With r²SCAN, we obtain for Cr4LaN4 in I4/m a reflectance at a wavelength of 450 nm of 39 %, a reflectance at a wavelength of 550 nm of 44 %, a reflectance at a wavelength of 633 nm of 47 % and a reflectance at a wavelength of 650 nm of 48 %.
With r²SCAN, we obtain for GaIn4Ag3La2 in P-4m2 a spectral width of the hyperbolic regime of 0.00 eV and a mean imaginary part of the interband dielectric function from 800 to 2500 nm of 30.
Calculations on Zn5Ag6Mg in Immm with r²SCAN yield a reflectance at a wavelength of 450 nm of 59 %, a reflectance at a wavelength of 550 nm of 57 %, a reflectance at a wavelength of 633 nm of 83 % and a reflectance at a wavelength of 650 nm of 87 %.
With r2SCAN+U, we obtain for VIn2MgO6 in P1 a dNN(V–O) of 1.80 Å, a dNN(Mg–O) of 2.02 Å and a dNN(In–O) of 2.09 Å.
With r²SCAN, we obtain for IrCsPoO6 in Imma a 5p orbital population per Cs atom (occupied states) of 6.0, a cesium 5p band centre (filled states only, Fermi level at zero) of -6.87 eV, a 5d orbital population per Ir atom (occupied states) of 6.1, an iridium 5d band centre (filled states only, Fermi level at zero) of -4.94 eV, a 6p orbital population per Po atom (occupied states) of 1.4 and a polonium 6p band centre (filled states only, Fermi level at zero) of -5.67 eV.
Calculations on Pd7MnGe2 in I4/mmm with r²SCAN yield a maximum ρλ over the transport axes of 29.3 ×10⁻¹⁶ Ω m².
Calculations on Ni5SiB in P4/mmm with r²SCAN yield a logarithmic volume derivative of the magnetic moment of 6.62 and a bulk modulus (K) of 242 GPa.
With r²SCAN, we obtain for Cu2Pd5Ti in Pbam a CIELAB lightness L* of 85, a colour parameter a* of 0.00, a yellowness (b*) of 3 and a colour coordinate C* (CIELAB) of 3.
Calculations on OsCuTlO5 in C2/c with r2SCAN+U yield a V/N of 13.7 Å³ per atom.
With r²SCAN, we obtain for MnMo2B2 in P4/mbm a formation energy per atom of -0.50 eV atom⁻¹.
With r²SCAN, we obtain for ZnAu4Mg2Y in R-3m a reflectance at a wavelength of 450 nm of 66 %, a reflectance at a wavelength of 550 nm of 62 %, a reflectance at a wavelength of 633 nm of 66 % and a reflectance at a wavelength of 650 nm of 67 %.
Calculations on InGeTe3 in R-3 with r2SCAN+rVV10 yield a 5s orbital population per In atom (occupied states) of 1.1, a DOS-weighted average of E − E_VBM over occupied In 5s states of -5.48 eV, a 5p orbital population per In atom (occupied states) of 1.8, a 4s orbital population per Ge atom (occupied states) of 1.4, a DOS-weighted average of E − E_VBM over occupied Ge 4s states of -9.09 eV and a 4p orbital population per Ge atom (occupied states) of 2.5.
Calculations on MgYLa2Te5 in Cmc21 with r2SCAN+rVV10 yield an average Bader volume of La of 24.4 Å3, an average Bader volume of Y of 16.6 Å3, an average Bader volume of Mg of 6.8 Å3 and an average Bader volume of Te of 42.3 Å3.
With r²SCAN, we obtain for Ir2YLaB2N2 in P4mm a g(EF) of 0.21 per eV per atom.
Calculations on Zn3Ir2Ca2 in C2/m with r²SCAN yield a formation energy per atom of -0.43 eV atom⁻¹.
With HSE, we obtain for CaCoP2O8 in C2/m a calculated band gap of 0.00 eV.